Formula & Symmetry & Functional & Remark & Result \\
\hline
BaRu$_{2}$O$_{6}$ (10$\bar{1}$2) & #162 & r2SCAN & - & surface energy per unit area 0.77 J/m2 \\
CuSc$_{2}$O$_{3}$(TeO$_{3}$) & #29 & r2SCAN+rVV10 & the magnetic order is undecided & site magnetic moment (max.) 0.65 μ_B; saturation magnetization 0.10 T; FM stabilisation energy against the most favourable competing order 0.0 meV per magnetic atom \\
Ru$_{2}$SiO$_{7}$ & #3 & r2SCAN+rVV10 & - & crystal density 4.87 g/cc; energy relative to competing phases 27 meV atom⁻¹; crystal binding energy relative to isolated atoms 5.46 eV per atom \\
Ge$_{2}$S$_{4}$F & #15 & r2SCAN+rVV10 & - & crystal density 2.71 g/cc; energy relative to competing phases 44 meV atom⁻¹; crystal binding energy relative to isolated atoms 3.76 eV per atom \\
BaAuGaSe$_{3}$ & #85 & r2SCAN & - & atomic volume 27.4 Å3/atom \\
Fe$_{5}$Al$_{4}$ (411) & #139 & r2SCAN & - & surface energy per unit area 1.85 J/m2 \\
BaPd$_{2}$Si$_{2}$ & #139 & r2SCAN & - & magnetization M 0.00 Bohr magnetons per atom \\
CuRuO$_{2}$ & #11 & r2SCAN & - & E$_{form}$ -0.77 eV per atom \\
MgSb$_{5}$ & #156 & r2SCAN+rVV10 & - & E$_{form}$ -0.11 eV per atom \\
Ba$_{2}$MnAlN$_{3}$ & #2 & r2SCAN & - & site magnetic moment (max.) 3.56 μ_B; saturation magnetization 0.46 T \\
Sc$_{2}$VON$_{2}$ & #164 & r2SCAN & the magnetic order is undecided & site magnetic moment (max.) 1.62 μ_B; saturation magnetization 0.00 T \\
WCr$_{2}$Be$_{4}$B$_{4}$ & #139 & r2SCAN & - & atomic volume 8.2 Å3/atom \\